Calculated properties

| Crystal | Space group | Case | Method | Remark | Result |
|---|---|---|---|---|---|
| S2 Se6 Ta1 W3 | Pm, no. 6 | +1.5% uniaxial strain along [001], other dimensions held | LDA | - | electronic density of states near the Fermi level (within about 0.4 eV) 0.261 states/eV per atom; E_strained − E_unstrained 1.006 meV atom⁻¹; uniaxial stress (tension positive) 1.060 GPa |
| Nb2WMoSe8 | Pmm2 | +1% biaxial strain in the (010) plane, other dimensions held | GFN1-xTB (tight binding) | - | electronic density of states near the Fermi level (within about 0.4 eV) 0.615 states/eV per atom; E_strained − E_unstrained 1.619 meV atom⁻¹; half-trace of the in-plane stress tensor (compression negative) 1.194 GPa |
| N6 Nb4 Ta1 Ti1 | P3m1, no. 156 | - | LDA | - | electronic density of states near the Fermi level (within about 0.4 eV) 0.291 states/eV per atom |
| Ga1 Li1 S4 V1 | Imma, no. 74 | +2% biaxial strain in the (100) plane | PBEsol | - | electronic density of states near the Fermi level (within about 0.4 eV) 0.448 states/eV per atom; electron spin polarization in an energy window around E_F 60.70 %; highest spin moment of any atom 0.947 μ_B; E_strained − E_unstrained 4.527 meV atom⁻¹; half-trace of the in-plane stress tensor (compression negative) 1.942 GPa |
| Co9 Cu5 | P3m1, no. 156 | -2.4% biaxial strain in the (0001) plane | r2SCAN | - | electronic density of states near the Fermi level (within about 0.4 eV) 0.661 states/eV per atom; electron spin polarization in an energy window around E_F -59.78 %; highest spin moment of any atom 1.917 μ_B |
| pentamolybdenum trisilicide | I4/mcm, no. 140 | on the lattice of Ta5Si3 | PBE | - | electronic density of states near the Fermi level (within about 0.4 eV) 1.026 states/eV per atom |
| Co1 Ni3 Si8 | Cmmm, no. 65 | -1% uniaxial strain along [001] | PBE | - | electronic density of states near the Fermi level (within about 0.4 eV) 0.213 states/eV per atom; E_strained − E_unstrained 0.755 meV atom⁻¹; uniaxial stress (tension positive) -1.864 GPa |
| Fe1 Mn1 Ni1 Pt1 | Pmmm, no. 47 | +3% biaxial strain in the (001) plane | PBE | - | electronic density of states near the Fermi level (within about 0.4 eV) 0.894 states/eV per atom; highest spin moment of any atom 3.230 μ_B |
| Co3Ni2Si10 | R-3m | -3% uniaxial strain along [1-100] | PBEsol | - | electronic density of states near the Fermi level (within about 0.4 eV) 0.231 states/eV per atom; E_strained − E_unstrained 7.776 meV atom⁻¹; uniaxial stress (tension positive) -6.685 GPa |
| RuFe2Pd | P4/mmm | - | vdW-DF-cx | doubtful | electronic density of states near the Fermi level (within about 0.4 eV) 1.221 states/eV per atom; highest spin moment of any atom 2.984 μ_B |
| Mo3 S5 Se3 Ta1 | Pm, no. 6 | +0.75% uniaxial strain along [001] | r2SCAN | - | electronic density of states near the Fermi level (within about 0.4 eV) 0.216 states/eV per atom |
| Fe2 Mn9 Pt1 | P4/mmm, no. 123 | - | LDA | - | electronic density of states near the Fermi level (within about 0.4 eV) 1.400 states/eV per atom |